Simulation summary

sodium peroxide(010) [Immm], 4.8 Å film by HISS => theoretical bandgap 3.83 eV
In2GaAlAs4 [I-42m], neutral indium self-interstitial (In_i), 40-atom cell, from the pure elements by LDA (remark: doubtful: it includes the strain energy of another functional's geometry) => formation energy E_f 2.00 eV
CuSe2Cl [P21/c], sheet, 5 layers by PBEsol+D3 => electron affinity 4.92 eV
Ru4PdSi5(101) [P4/mmm], 11.4 Å film by mBEEF (remark: doubtful: it includes the strain energy of another functional's geometry) => specific surface energy 2.26 J/m2